Crystal  Space group  Case  Method  Remark  Isotropic ²⁹Si hyperfine coupling a [MHz]  Axial ²⁹Si hyperfine coupling b (A∥ = a + 2b) [MHz]
3C-SiC  F-43m  P on Si's site next to a vacancy of Si, 3C polytype, charge -1, spin 1, about Cs symmetry, nucleus: Si with 4 C at 1.83 to 1.91 Å, 3.66 Å from the atom with the most spin, mean of 2 alike  r2SCAN on HSE06 geometries  the isotropic part lacks core polarization  10.4  -0.43
diamond cubic elemental silicon  -  In_{Si}-Pt_{Si} associate, charge 0, spin 1/2, about Cs symmetry, nucleus: Si with 4 Si at 2.36 Å, 7.85 Å from the atom with the most spin, mean of 2 alike  DD-PBE0 on HSE06 geometries  the isotropic part lacks core polarization  -10.7  -2.27